Calculated properties

[PBEsol ΔSCF on r²SCAN+rVV10 geometries] wurtzite ZnO(10-10) face after fluorination to 11.9 F atoms per nm², surface Zn atom (bonded to 2 O and F, and to F of the adsorbate; 2.7 Å below the adsorbate-free surface's top heavy atom) beside reacted WF6 (split into F5W (on O and Zn) and F (on Zn)), adsorption density 0.75 nm⁻² (remark: its lab check passed, but had no case like this; the surface is metastable, as it has a lower form; its calibration, in a metal, may not carry over; other products may be lower): Zn 2p3/2 binding energy (referenced to the vacuum level of the adsorbate-free surface, calibrated to one measured line) = 1028.35 eV